Task: estimate the r2SCAN with HSE06 band edges result for an O vacancy in Ba4 O10 Sn3 (space group I4/mmm) (Wyckoff site 4e at 0, 0, 0.07, growth conditions giving the lowest defect formation energy).
Answer: formation energy with the Fermi level at midgap -0.71 eV

Q: What does r2SCAN+rVV10 with HSE06 band edges give for an In atom occupying a Cd lattice site in Cd3 Te4 Zn1 (space group P-43m) (under the most favorable growth conditions for the defect)?
A: The formation energy with the Fermi level at midgap is 0.07 eV.

Q: What does r2SCAN with HSE06 band edges give for an O vacancy in Mg3 O4 Zn1 (space group Pm-3m) (Wyckoff position 3d (0.5, 0, 0), growth conditions most favorable for the defect) (remark: further charges may be stable)?
A: The formation energy with the Fermi level at midgap is 2.39 eV.

Q: What does r2SCAN with HSE06 band edges give for an In atom occupying a Zn lattice site in Au2 F8 Zn1 (space group P2_1/c) (under the most favorable growth conditions for the defect)?
A: The formation energy with the Fermi level at midgap is 0.41 eV.

Task: estimate the r2SCAN+rVV10 with HSE06 band edges result for a Tl antisite on the Te site in β-thallium tellurite (under the most favorable growth conditions for the defect) (remark: further charges may be stable).
Answer: formation energy with the Fermi level at midgap 2.31 eV

Q: What does r2SCAN+rVV10 with HSE06 band edges give for Li on Mg's site in K2Mg2AsP (space group P4mm) (in the growth that favours it most) (remark: further charges may be stable)?
A: The formation energy with the Fermi level at midgap is -0.05 eV.

Q: What does r2SCAN+rVV10 with HSE06 band edges give for an In atom occupying a Cd lattice site in Cd1 Hg3 S4 (space group Pmn2_1) (under the most favorable growth conditions for the defect)?
A: The formation energy with the Fermi level at midgap is -0.51 eV.

Q: What does r2SCAN with HSE06 band edges give for a F atom occupying a S lattice site in defect chalcopyrite zinc thiogallate (under the most favorable growth conditions for the defect)?
A: The formation energy with the Fermi level at midgap is 1.10 eV.